Calculated properties

crystal & case & method & remark & quadrupole coupling C_Q of ¹¹⁵In [MHz] \\
\hline
amorphous InGaZnO₄ (a-InGaZnO₄) & In atom (bonded to 5 O; 2.51 Å from the defect) at interstitial H (charge -1; as a hydroxyl; nearest metals In at 2.5 Å, Ga at 2.6 Å, Ga at 2.7 Å, In at 2.8 Å and Ga at 2.9 Å) & LAK on r²SCAN geometries & such values missed their lab check, which had only other elements; a learned potential made the glass; metals trap two of the electrons, and in HSE06 such forms are almost never as stable as charge +1 & 303 \\